Computed values

We ran r2SCAN+U on tetragonal CrTiSnO₆ (P4₂nm, tetragonal) (remark: has imaginary modes) and found that its wavenumber of the most imaginary phonon mode is -51 cm^-1 and its frequency of the highest phonon mode is 795 cm^-1.
When orthorhombic InTiF₅ (Immm, orthorhombic) is calculated with r2SCAN+U (remark: has imaginary modes), the wavenumber of the most imaginary phonon mode is -66 cm^-1, the frequency of the highest phonon mode is 734 cm^-1 and the highest zone-centre LO frequency is 734 cm^-1.
When monoclinic CaGaTaO₅ (C2/c, monoclinic) is calculated with DFT-r2SCAN (remark: has imaginary modes), the wavenumber of the most imaginary phonon mode is -30 cm^-1 and the frequency of the highest phonon mode is 912 cm^-1.
We ran DFT-r2SCAN on Sr2SnF8 (C2/m) (remark: has imaginary modes) and found that its wavenumber of the most imaginary phonon mode is -32 cm^-1, its frequency of the highest phonon mode is 657 cm^-1 and its highest zone-centre LO frequency is 657 cm^-1.